Relaxed structures from a DFT study of these cases:
- an O vacancy with added F near the interface of SiO2 on Si0.75Ge0.25(001) strained to Si
- an O vacancy near the interface of SiO2 on Si0.75Ge0.25(001) strained to Si

They can include metastable forms and reference structures, such as a clean host or a free molecule. Learned potentials proposed many of the starting structures, and made any amorphous part.

A periodic cell (FGe20H6O68Si113, charge -1), relaxed in r2SCAN:
208
Lattice="10.8886 0 0 0 10.8886 0 0.5327 0.1803 30.2467" pbc="T T T"
O 8.319 2.72 0.243
O 2.808 8.21 0.151
Si 4.404 4.122 0.631
Si 1.654 7.11 0.596
Si 3.929 9.332 0.632
Si 1.282 1.295 0.709
Si 9.145 9.12 0.746
Si 7.244 1.575 0.763
Si 9.435 3.79 0.833
Si 7.45 7.395 0.76
Si 2.811 5.424 1.844
Si 5.576 8.218 1.944
Si 2.82 0.053 1.974
Si 8.315 5.538 1.967
Si 0.093 8.214 1.969
Si 5.677 2.78 2.055
Si 8.287 10.863 2.097
Si 10.925 2.616 2.176
Si 4.207 1.419 3.331
Si 1.493 4.083 3.317
Si 4.197 6.79 3.261
Si 1.462 9.568 3.348
Si 6.991 4.166 3.401
Si 9.692 6.82 3.379
Si 6.845 9.567 3.412
Si 9.603 1.293 3.525
Si 2.866 2.777 4.716
Ge 5.524 5.463 4.75
Si 2.862 8.187 4.659
Si 8.289 8.202 4.716
Ge 5.502 0.039 4.796
Si 8.301 2.772 4.788
Ge 0.133 5.425 4.763
Ge 0.116 10.837 4.847
Ge 1.524 6.852 6.137
Si 4.144 9.518 6.147
Ge 1.509 1.414 6.16
Ge 6.92 1.429 6.189
Si 4.177 4.099 6.166
Si 9.652 4.077 6.187
Ge 6.934 6.858 6.154
Si 9.6 9.494 6.199
Si 8.292 5.447 7.532
Si 5.532 8.213 7.539
Si 10.992 8.172 7.543
Si 2.835 10.892 7.542
Si 11.003 2.744 7.569
Si 5.534 2.779 7.561
Si 2.854 5.467 7.554
Si 8.283 10.902 7.559
Si 4.17 1.405 8.886
Si 9.626 1.389 8.932
Si 1.494 4.091 8.911
Si 6.935 4.105 8.915
Si 9.635 6.811 8.895
Si 4.19 6.853 8.923
Si 1.467 9.534 8.901
Si 6.901 9.556 8.909
Si 8.276 8.179 10.238
Si 2.866 2.764 10.289
Si 8.281 2.761 10.31
Ge 10.977 5.422 10.293
Ge 5.555 5.461 10.308
Si 2.839 8.227 10.295
Ge 5.513 10.938 10.286
Ge 10.988 10.883 10.313
Ge 1.524 1.395 11.707
Ge 6.868 1.444 11.734
Si 4.206 4.088 11.719
Si 9.622 4.082 11.731
Ge 1.499 6.809 11.684
Ge 6.954 6.851 11.724
Si 9.58 9.497 11.654
Si 4.154 9.604 11.707
Si 10.922 8.128 13.008
Si 5.538 8.268 13.021
Si 8.209 10.846 13.005
Si 11.023 2.747 13.066
Si 8.276 5.425 13.137
Si 2.898 5.456 13.086
Si 5.516 2.81 13.209
Si 2.87 10.954 13.177
Si 9.576 1.33 14.269
Si 1.421 9.457 14.303
Si 1.539 4.081 14.425
Si 4.228 6.937 14.388
Si 9.621 6.806 14.475
Si 6.858 9.565 14.459
Si 6.9 4.17 14.604
Si 4.164 1.496 14.655
Si 10.891 10.768 15.546
Si 2.732 8.146 15.726
Si 8.337 2.662 15.755
Ge 11.101 5.478 15.799
Si 8.254 8.202 15.778
Ge 5.61 5.769 15.942
Si 3.008 3.109 16.047
Ge 5.58 10.96 15.973
O 1.057 0.881 16.305
Si 10.086 3.66 16.943
Si 9.483 9.68 17.039
Si 1.989 6.389 17.115
Si 3.948 9.591 17.092
Si 7.379 1.104 17.252
Si 0.775 2.013 17.427
Si 4.093 4.694 17.369
O 2.284 2.608 17.496
Ge 6.96 7.157 17.491
O 8.443 10.805 17.655
O 5.41 3.671 17.834
H 3.049 10.5 17.861
H 9.697 4.009 18.322
O 10.176 8.861 18.283
O 1.241 7.014 18.479
Si 5.377 8.56 18.585
O 11.127 1.235 18.747
O 7.064 1.879 18.66
F 3.666 4.927 18.93
Si 6.432 3.34 19.013
Si 10.761 7.58 19.105
O 7.62 4.452 19.194
O 9.642 6.391 19.181
Si 8.059 6.014 19.359
O 5.982 9.851 19.436
O 4.785 7.545 19.746
Si 10.872 1.251 20.333
O 5.688 3.244 20.44
O 11.112 8.126 20.597
O 9.292 1.175 20.727
O 4.674 0.837 20.902
O 0.6 2.625 20.893
O 7.766 6.379 20.938
Si 5.636 10.433 20.909
O 0.674 10.791 20.935
O 3.18 2.928 21.263
Si 4.566 7.699 21.341
Si 4.683 2.392 21.356
Si 10.929 9.422 21.535
O 1.563 4.985 21.622
O 7.013 10.886 21.609
O 3.048 7.275 21.701
O 4.881 9.248 21.734
Si 8.583 0.205 21.82
Si 1.717 3.361 21.784
O 9.334 9.659 21.76
O 5.542 6.742 22.202
Si 7.036 6.158 22.367
Si 2.332 6.085 22.522
O 7.001 4.593 22.816
O 5.25 2.555 22.873
O 0.747 9.169 22.961
O 8.788 0.852 23.286
O 1.424 2.873 23.299
O 3.473 5.248 23.317
O 1.36 6.716 23.648
O 7.742 6.987 23.576
Si 6.222 3.509 23.742
H 1.909 3.271 24.028
Si 0.673 8.088 24.149
O 10.045 7.754 24.525
O 7.236 2.558 24.569
Si 8.101 1.197 24.694
O 5.344 4.325 24.841
Si 3.938 5.11 24.845
Si 8.591 7.236 24.925
O 7.167 10.827 25.161
O 2.759 4.221 25.535
O 4.085 6.561 25.533
O 1.396 8.683 25.451
O 9.312 1.459 25.737
O 8.71 5.83 25.743
O 7.951 8.383 25.889
O 5.43 8.842 25.946
Si 6.876 9.57 26.147
H 2.867 10.625 26.134
O 0.759 2.711 26.377
Si 4.543 7.659 26.632
Si 2.154 9.452 26.649
Si 2.038 3.588 26.833
Si 10.155 2.252 26.855
O 9.357 3.627 27.208
Si 8.967 5.205 27.214
O 3.234 8.381 27.261
O 3.115 2.637 27.569
O 5.293 4.168 27.639
O 6.918 10.186 27.655
O 1.628 4.802 27.81
O 5.402 6.848 27.754
O 1.08 9.953 27.759
O 10.183 6.048 27.912
O 5.371 1.462 27.96
O 10.354 1.202 28.082
O 7.606 5.374 28.063
Si 4.57 2.837 28.24
Si 6.021 5.461 28.325
Si 6.149 0.248 28.717
Si 0.576 5.551 28.779
Si 11.029 10.783 28.783
O 9.919 9.776 29.414
O 1.374 6.755 29.506
O 5.089 10.22 29.534
H 7.698 7.345 29.57
O 7.215 0.953 29.699
O 4.425 3.133 29.828
O 10.905 4.477 29.842
O 5.759 5.381 29.929
H 2.346 2.445 29.994
O 0.989 0.367 30.07

A periodic cell (FGe20H6O68Si113, net moment 1 μB), relaxed in r2SCAN:
208
Lattice="10.8886 0 0 0 10.8886 0 0.5327 0.1803 30.2467" pbc="T T T"
O 8.322 2.717 0.241
O 2.81 8.207 0.15
Si 4.399 4.119 0.63
Si 1.655 7.108 0.592
Si 3.929 9.33 0.627
Si 1.278 1.29 0.706
Si 9.139 9.112 0.741
Si 7.245 1.573 0.757
Si 9.438 3.787 0.829
Si 7.446 7.389 0.753
Si 2.81 5.423 1.841
Si 5.575 8.215 1.938
Si 2.821 0.051 1.967
Si 5.677 2.776 2.048
Si 8.315 5.534 1.958
Si 0.091 8.21 1.96
Si 8.287 10.859 2.09
Si 0.04 2.617 2.173
Si 4.208 1.414 3.322
Si 1.494 4.082 3.313
Si 4.197 6.787 3.254
Si 1.462 9.565 3.337
Si 6.992 4.162 3.39
Si 9.691 6.816 3.368
Si 6.845 9.563 3.404
Si 9.605 1.289 3.516
Si 2.862 8.185 4.648
Si 2.868 2.772 4.706
Ge 5.527 5.458 4.738
Si 8.29 8.197 4.704
Ge 5.501 0.034 4.786
Si 8.302 2.768 4.775
Ge 0.13 5.422 4.753
Ge 0.118 10.832 4.836
Ge 1.511 1.408 6.146
Ge 1.522 6.85 6.122
Ge 6.936 6.852 6.141
Si 4.144 9.514 6.136
Ge 6.92 1.424 6.173
Si 4.181 4.093 6.151
Si 9.652 4.073 6.175
Si 9.602 9.489 6.184
Si 5.537 2.772 7.548
Si 8.293 5.443 7.519
Si 2.855 5.463 7.53
Si 5.534 8.208 7.523
Si 10.993 8.168 7.53
Si 2.836 10.888 7.53
Si 8.285 10.897 7.538
Si 11.004 2.738 7.552
Si 4.175 1.397 8.873
Si 9.627 1.381 8.911
Si 1.502 4.086 8.886
Si 6.936 4.099 8.9
Si 4.187 6.847 8.9
Si 9.638 6.807 8.881
Si 1.466 9.532 8.887
Si 6.907 9.55 8.889
Si 8.28 8.178 10.222
Si 2.867 2.76 10.268
Si 8.284 2.751 10.288
Ge 10.99 5.416 10.266
Ge 5.548 5.455 10.283
Si 2.842 8.22 10.273
Ge 5.522 10.928 10.267
Ge 10.984 10.878 10.298
Si 9.58 9.494 11.646
Ge 1.522 1.395 11.682
Ge 6.88 1.429 11.717
Si 4.207 4.081 11.698
Si 9.64 4.068 11.693
Ge 1.502 6.808 11.662
Ge 6.941 6.851 11.69
Si 4.164 9.589 11.681
Si 10.927 8.123 12.993
Si 5.543 8.265 13.015
Si 8.214 10.838 13.007
Si 11.021 2.735 13.056
Si 8.285 5.418 13.06
Si 2.899 5.455 13.063
Si 2.873 10.943 13.128
Si 5.518 2.795 13.178
Si 9.589 1.311 14.276
Si 1.43 9.466 14.273
Si 1.535 4.094 14.403
Si 9.583 6.803 14.422
Si 4.237 6.913 14.377
Si 6.951 4.147 14.524
Si 6.86 9.56 14.466
Si 4.17 1.454 14.607
Si 10.92 10.762 15.557
Si 8.33 2.644 15.749
Ge 10.997 5.425 15.747
Si 2.784 8.196 15.694
Ge 5.736 5.785 15.847
Si 8.259 8.19 15.777
Si 2.981 3.035 15.974
Ge 5.576 10.958 15.983
O 1.076 0.887 16.317
Si 10.061 3.63 16.963
Si 1.697 6.607 16.995
Si 9.494 9.667 17.034
Si 4.426 4.418 17.133
Si 3.954 9.602 17.127
Si 7.386 1.093 17.264
Si 0.781 2.016 17.442
O 2.274 2.668 17.464
Ge 6.966 7.156 17.511
O 8.444 10.788 17.608
O 5.538 3.459 17.839
H 3.029 10.499 17.874
H 9.7 4.03 18.332
F 3.703 5.11 18.394
O 10.095 8.897 18.351
O 1.162 7.12 18.457
Si 5.369 8.547 18.616
O 7.191 1.81 18.732
O 11.161 1.234 18.763
Si 6.544 3.253 19.079
O 7.655 4.431 19.21
O 9.626 6.4 19.225
Si 10.693 7.63 19.169
Si 8.048 6.006 19.395
O 5.982 9.843 19.446
O 4.783 7.535 19.774
Si 10.897 1.259 20.355
O 5.721 3.222 20.452
O 11.097 8.143 20.647
O 9.317 1.19 20.742
O 4.676 0.836 20.906
O 0.63 2.638 20.888
Si 5.646 10.435 20.923
O 7.732 6.367 20.958
O 0.695 10.8 20.96
O 3.21 2.97 21.216
Si 4.691 2.387 21.372
Si 4.562 7.705 21.374
O 1.575 4.999 21.619
Si 10.94 9.448 21.589
O 7.027 10.905 21.597
O 3.039 7.293 21.719
Si 8.592 0.234 21.841
Si 1.748 3.377 21.78
O 4.896 9.252 21.751
O 9.346 9.689 21.803
O 5.528 6.74 22.231
Si 7.019 6.15 22.402
Si 2.324 6.098 22.541
O 6.986 4.582 22.832
O 5.237 2.555 22.888
O 0.769 9.189 23.003
O 8.774 0.902 23.294
O 1.486 2.859 23.285
O 3.466 5.261 23.328
O 7.734 6.983 23.593
O 1.339 6.719 23.655
Si 6.206 3.507 23.772
H 1.941 3.267 24.029
Si 0.668 8.09 24.18
O 10.03 7.772 24.518
O 7.21 2.556 24.604
Si 8.088 1.201 24.716
O 5.328 4.334 24.854
Si 3.92 5.116 24.862
Si 8.589 7.236 24.943
O 7.167 10.813 25.15
O 2.741 4.213 25.528
O 1.386 8.656 25.493
O 4.061 6.565 25.552
O 8.721 5.826 25.748
O 9.298 1.454 25.758
O 7.946 8.376 25.907
O 5.426 8.836 25.943
H 2.854 10.62 26.122
Si 6.87 9.565 26.15
O 0.75 2.703 26.377
Si 4.539 7.662 26.645
Si 2.153 9.453 26.668
Si 2.026 3.582 26.833
Si 10.149 2.249 26.869
O 9.356 3.626 27.22
Si 8.966 5.204 27.223
O 3.241 8.394 27.284
O 3.109 2.636 27.565
O 5.283 4.171 27.642
O 6.912 10.191 27.651
O 1.62 4.802 27.802
O 5.402 6.85 27.76
O 1.087 9.964 27.778
O 10.176 6.051 27.924
O 5.366 1.465 27.961
O 10.351 1.204 28.099
O 7.6 5.373 28.062
Si 4.561 2.838 28.241
Si 6.017 5.46 28.327
Si 6.144 0.251 28.715
Si 0.576 5.55 28.78
Si 11.021 10.782 28.796
O 9.909 9.766 29.409
O 1.378 6.752 29.502
O 5.088 10.22 29.533
H 7.693 7.341 29.564
O 7.214 0.953 29.695
O 4.412 3.134 29.829
O 10.914 4.473 29.844
O 5.758 5.378 29.933
H 2.334 2.423 29.971
O 0.962 0.355 30.099

A periodic cell (FGe20H6O68Si113, charge -1), relaxed in r2SCAN:
208
Lattice="10.8886 0 0 0 10.8886 0 0.5327 0.1803 30.2467" pbc="T T T"
O 2.828 8.199 0.136
O 8.341 2.712 0.235
Si 4.418 4.121 0.633
Si 1.67 7.106 0.588
Si 3.948 9.322 0.617
Si 1.294 1.286 0.7
Si 7.466 7.382 0.742
Si 9.155 9.108 0.733
Si 7.262 1.572 0.756
Si 9.456 3.781 0.827
Si 2.825 5.419 1.835
Si 8.335 5.528 1.949
Si 5.594 8.205 1.925
Si 2.839 0.042 1.954
Si 5.697 2.774 2.045
Si 0.108 8.207 1.953
Si 8.304 10.852 2.082
Si 0.06 2.611 2.167
Si 4.219 6.778 3.245
Si 4.228 1.403 3.309
Si 1.515 4.072 3.306
Si 1.484 9.556 3.328
Si 7.018 4.155 3.382
Si 9.713 6.807 3.359
Si 6.864 9.551 3.393
Si 9.628 1.278 3.506
Si 2.883 8.173 4.637
Si 2.889 2.757 4.694
Ge 0.151 5.412 4.744
Ge 5.551 5.447 4.727
Si 8.309 8.184 4.694
Si 8.326 2.758 4.764
Ge 0.14 10.82 4.827
Ge 5.519 10.91 4.773
Ge 1.535 1.394 6.138
Si 4.212 4.071 6.132
Ge 1.549 6.834 6.111
Ge 6.959 6.838 6.133
Si 4.165 9.499 6.126
Ge 6.944 1.41 6.155
Si 9.676 4.059 6.165
Si 9.623 9.474 6.171
Si 0.139 2.724 7.542
Si 5.562 2.751 7.533
Si 2.889 5.439 7.506
Si 8.315 5.425 7.51
Si 5.555 8.192 7.512
Si 11.016 8.151 7.515
Si 2.859 10.871 7.521
Si 8.304 10.884 7.52
Si 4.206 1.372 8.863
Si 9.644 1.365 8.895
Si 1.542 4.066 8.863
Si 6.962 4.074 8.887
Si 4.214 6.816 8.883
Si 9.664 6.789 8.866
Si 1.486 9.513 8.873
Si 6.928 9.539 8.871
Ge 11.035 5.398 10.235
Si 2.86 8.184 10.245
Si 8.302 8.169 10.196
Si 2.898 2.735 10.251
Si 8.31 2.732 10.283
Ge 5.578 5.429 10.27
Ge 5.544 10.899 10.268
Ge 10.996 10.86 10.279
Si 9.595 9.475 11.634
Ge 1.543 1.367 11.652
Ge 6.904 1.405 11.715
Si 9.703 4.049 11.658
Si 4.234 4.055 11.684
Ge 1.519 6.792 11.655
Ge 6.981 6.835 11.659
Si 4.182 9.524 11.657
Si 11.066 2.715 13.043
Si 2.916 5.43 13.041
Si 8.364 5.422 12.995
Si 10.935 8.104 12.991
Si 5.559 8.202 13.007
Si 8.238 10.809 13.009
Si 2.87 10.875 13.072
Si 5.54 2.771 13.167
Si 9.629 1.294 14.261
Si 1.419 9.443 14.287
Si 1.584 4.074 14.406
Si 7.023 4.171 14.425
Si 4.258 6.847 14.389
Si 9.614 6.793 14.446
Si 6.866 9.507 14.447
Si 4.125 1.393 14.519
Si 10.9 10.742 15.592
Si 8.335 2.666 15.662
Si 2.812 8.173 15.664
Ge 11.05 5.41 15.754
Ge 5.718 5.628 15.831
Si 8.234 8.16 15.81
Si 3.075 3.012 15.936
Ge 5.559 10.951 15.888
O 1.075 0.857 16.338
Si 5.168 3.564 16.752
Si 10.056 3.613 16.927
Si 7.245 1.241 17.14
Si 1.686 6.668 17.051
Si 3.97 9.604 17.079
Si 9.356 9.755 17.071
Si 0.82 2.04 17.415
O 2.304 2.707 17.4
Ge 6.896 7.072 17.499
O 8.317 10.92 17.547
F 2.794 5.699 17.678
H 3.034 10.501 17.814
H 9.644 4.026 18.28
O 1.003 7.379 18.34
O 5.197 3.871 18.404
O 9.862 9.043 18.475
O 7.011 1.929 18.625
Si 5.336 8.529 18.597
O 0.346 1.275 18.77
Si 6.47 3.33 19.233
O 9.585 6.461 19.224
Si 10.566 7.757 19.166
O 7.677 4.424 19.319
Si 8.021 6.013 19.419
O 5.926 9.831 19.448
O 4.728 7.532 19.768
Si 10.944 1.276 20.347
O 9.356 1.211 20.72
O 5.936 3.072 20.726
O 11.045 8.187 20.655
O 0.691 2.634 20.919
Si 5.655 10.404 20.941
O 7.744 6.385 21.001
O 0.726 10.817 20.975
O 4.66 0.785 21.05
O 3.298 2.987 21.258
Si 4.562 7.68 21.372
Si 4.743 2.337 21.512
O 7.061 10.892 21.548
O 1.616 4.987 21.625
Si 10.957 9.481 21.616
Si 8.606 0.29 21.83
Si 1.817 3.369 21.795
O 3.034 7.307 21.751
O 4.963 9.198 21.79
O 9.384 9.762 21.904
O 5.5 6.666 22.208
Si 7.005 6.131 22.42
Si 2.332 6.096 22.555
O 6.994 4.572 22.893
O 0.816 9.183 23.013
O 5.192 2.534 23.066
O 8.712 1.029 23.26
O 1.556 2.856 23.306
O 3.473 5.271 23.357
O 7.672 6.995 23.624
O 1.325 6.696 23.663
Si 6.206 3.525 23.858
H 2.03 3.26 24.04
Si 0.662 8.075 24.173
O 10.008 7.779 24.461
Si 8.09 1.238 24.724
O 7.208 2.595 24.723
O 5.353 4.411 24.916
Si 3.925 5.15 24.89
Si 8.581 7.245 24.934
O 7.198 10.819 25.137
O 2.763 4.223 25.55
O 1.349 8.605 25.522
O 4.031 6.608 25.566
O 9.332 1.448 25.742
O 8.742 5.839 25.741
O 7.968 8.387 25.918
O 5.447 8.852 25.948
H 2.809 10.609 26.039
Si 6.893 9.579 26.145
O 0.763 2.707 26.386
Si 2.138 9.455 26.646
Si 4.544 7.692 26.653
Si 2.038 3.586 26.843
Si 10.159 2.254 26.864
O 9.359 3.629 27.206
Si 8.973 5.209 27.214
O 3.255 8.444 27.287
O 3.115 2.634 27.578
O 5.281 4.178 27.65
O 6.937 10.212 27.642
O 1.631 4.809 27.806
O 5.4 6.86 27.761
O 1.092 9.992 27.761
O 10.181 6.048 27.927
O 5.374 1.469 27.961
O 7.6 5.379 28.042
O 10.347 1.215 28.101
Si 4.569 2.84 28.248
Si 6.019 5.468 28.324
Si 6.159 0.256 28.712
Si 0.583 5.552 28.781
Si 11.023 10.791 28.791
O 9.92 9.764 29.398
O 1.384 6.757 29.499
O 5.109 10.212 29.52
H 7.718 7.335 29.551
O 7.226 0.959 29.691
O 4.428 3.132 29.835
O 10.929 4.467 29.838
O 5.772 5.382 29.93
H 2.35 2.413 29.959
O 0.967 0.358 30.094

A periodic cell (FGe20H6O68Si113, net moment 1 μB), relaxed in r2SCAN:
208
Lattice="10.8886 0 0 0 10.8886 0 0.5327 0.1803 30.2467" pbc="T T T"
O 2.83 8.197 0.142
O 8.343 2.71 0.238
Si 4.416 4.118 0.63
Si 1.671 7.104 0.586
Si 3.95 9.32 0.617
Si 1.293 1.282 0.7
Si 7.465 7.378 0.744
Si 9.155 9.103 0.733
Si 7.264 1.568 0.753
Si 9.457 3.779 0.827
Si 2.825 5.417 1.836
Si 5.595 8.203 1.928
Si 2.84 0.04 1.955
Si 5.697 2.771 2.042
Si 8.335 5.525 1.951
Si 0.108 8.204 1.953
Si 8.305 10.85 2.082
Si 0.063 2.611 2.168
Si 4.219 6.776 3.246
Si 4.229 1.402 3.309
Si 1.516 4.072 3.307
Si 1.485 9.554 3.327
Si 7.017 4.152 3.382
Si 9.714 6.805 3.36
Si 6.865 9.55 3.394
Si 9.629 1.276 3.505
Si 2.884 8.172 4.637
Si 2.891 2.757 4.694
Ge 0.152 5.411 4.745
Ge 5.551 5.445 4.726
Si 8.31 8.184 4.693
Si 8.326 2.756 4.764
Ge 0.14 10.819 4.826
Ge 5.52 10.909 4.773
Ge 1.534 1.393 6.135
Si 4.211 4.072 6.135
Ge 1.549 6.833 6.111
Ge 6.959 6.838 6.13
Si 4.167 9.498 6.124
Ge 6.944 1.409 6.156
Si 9.676 4.058 6.164
Si 9.624 9.473 6.171
Si 0.139 2.722 7.54
Si 5.563 2.752 7.535
Si 2.887 5.44 7.509
Si 8.316 5.426 7.507
Si 5.557 8.192 7.51
Si 11.017 8.151 7.514
Si 2.858 10.87 7.517
Si 8.305 10.883 7.521
Si 4.202 1.373 8.859
Si 9.646 1.364 8.895
Si 1.538 4.065 8.864
Si 6.964 4.078 8.886
Si 4.216 6.819 8.882
Si 9.664 6.789 8.866
Si 1.488 9.513 8.872
Si 6.931 9.536 8.872
Ge 11.031 5.398 10.238
Si 2.862 8.186 10.245
Si 8.306 8.165 10.2
Si 2.894 2.734 10.251
Si 8.312 2.735 10.279
Ge 5.581 5.434 10.27
Ge 5.543 10.902 10.259
Ge 10.999 10.858 10.278
Si 9.601 9.474 11.634
Ge 1.542 1.365 11.657
Ge 6.902 1.409 11.702
Si 9.698 4.05 11.664
Si 4.234 4.058 11.675
Ge 1.52 6.793 11.653
Ge 6.984 6.832 11.668
Si 4.184 9.534 11.651
Si 11.058 2.711 13.044
Si 2.919 5.428 13.038
Si 8.368 5.424 13.017
Si 10.941 8.102 12.993
Si 5.566 8.219 12.999
Si 8.234 10.816 12.993
Si 2.868 10.87 13.076
Si 5.539 2.776 13.159
Si 9.617 1.289 14.258
Si 1.425 9.436 14.293
Si 1.57 4.078 14.397
Si 7.022 4.157 14.439
Si 4.253 6.868 14.366
Si 6.879 9.521 14.44
Si 4.153 1.375 14.513
Si 9.63 6.794 14.458
Si 10.911 10.748 15.588
Si 8.361 2.667 15.685
Si 2.815 8.17 15.68
Ge 11.061 5.41 15.779
Ge 5.814 5.76 15.792
Si 8.265 8.19 15.806
Si 3.015 2.931 15.904
Ge 5.57 10.936 15.901
O 1.077 0.89 16.312
Si 4.918 3.891 16.737
Si 10.071 3.62 16.964
Si 7.294 1.186 17.149
Si 1.706 6.658 17.073
Si 3.966 9.608 17.091
Si 9.407 9.748 17.084
Si 0.818 2.027 17.439
O 2.316 2.677 17.41
Ge 6.94 7.142 17.524
O 8.362 10.908 17.59
F 2.827 5.679 17.677
H 3.025 10.516 17.806
H 9.655 4.02 18.319
O 5.148 3.906 18.36
O 1.037 7.341 18.38
O 6.928 1.958 18.547
O 9.905 9.014 18.47
Si 5.336 8.552 18.616
O 0.344 1.238 18.771
Si 6.426 3.354 19.191
O 7.634 4.443 19.245
O 9.598 6.443 19.224
Si 10.592 7.733 19.191
Si 8.028 6.017 19.421
O 5.929 9.852 19.452
O 4.742 7.534 19.768
Si 10.941 1.263 20.357
O 9.35 1.202 20.716
O 5.891 3.099 20.673
O 11.048 8.176 20.676
O 0.687 2.634 20.895
O 4.658 0.796 21.035
O 7.747 6.358 20.996
Si 5.652 10.415 20.953
O 0.724 10.809 20.986
O 3.281 2.99 21.248
Si 4.563 7.68 21.378
Si 4.727 2.348 21.5
O 1.604 4.99 21.625
Si 10.954 9.475 21.636
O 7.058 10.901 21.554
O 3.035 7.298 21.739
Si 8.606 0.286 21.841
Si 1.8 3.372 21.793
O 4.954 9.204 21.785
O 9.377 9.754 21.901
O 5.51 6.672 22.203
Si 7.009 6.124 22.427
Si 2.332 6.093 22.557
O 6.993 4.563 22.884
O 5.202 2.537 23.04
O 0.813 9.184 23.03
O 8.721 1.025 23.265
O 1.534 2.847 23.295
O 3.476 5.265 23.349
O 7.684 6.986 23.62
O 1.334 6.699 23.666
Si 6.206 3.519 23.856
H 1.988 3.253 24.041
Si 0.665 8.072 24.191
O 10.011 7.766 24.466
Si 8.091 1.23 24.731
O 7.205 2.585 24.715
O 5.348 4.4 24.909
Si 3.92 5.143 24.888
Si 8.583 7.236 24.941
O 7.198 10.81 25.131
O 2.754 4.216 25.54
O 1.348 8.601 25.537
O 4.03 6.599 25.563
O 9.328 1.443 25.749
O 8.737 5.828 25.744
O 7.968 8.381 25.917
O 5.447 8.843 25.94
H 2.811 10.605 26.047
Si 6.891 9.572 26.144
O 0.762 2.701 26.384
Si 4.546 7.685 26.651
Si 2.143 9.452 26.659
Si 2.037 3.58 26.841
Si 10.16 2.248 26.87
O 9.361 3.623 27.212
Si 8.974 5.202 27.22
O 3.26 8.436 27.291
O 3.117 2.631 27.572
O 5.284 4.173 27.649
O 6.934 10.207 27.639
O 1.633 4.803 27.804
O 5.405 6.854 27.757
O 1.102 9.988 27.778
O 10.183 6.045 27.926
O 5.375 1.466 27.964
O 10.352 1.21 28.106
O 7.603 5.374 28.051
Si 4.569 2.837 28.247
Si 6.021 5.464 28.325
Si 6.16 0.252 28.711
Si 0.586 5.549 28.779
Si 11.024 10.786 28.798
O 9.918 9.757 29.4
O 1.388 6.754 29.498
O 5.113 10.209 29.524
H 7.716 7.329 29.555
O 7.23 0.953 29.691
O 4.423 3.13 29.835
O 10.932 4.468 29.842
O 5.769 5.381 29.931
H 2.347 2.404 29.954
O 0.955 0.352 30.111
